[SG4] MgInBi in F-43m: incompressibility = 41 GPa
[SevenNet-0 (machine-learned potential)] Y2BiSbO8 in Cmmm: incompressibility = 135 GPa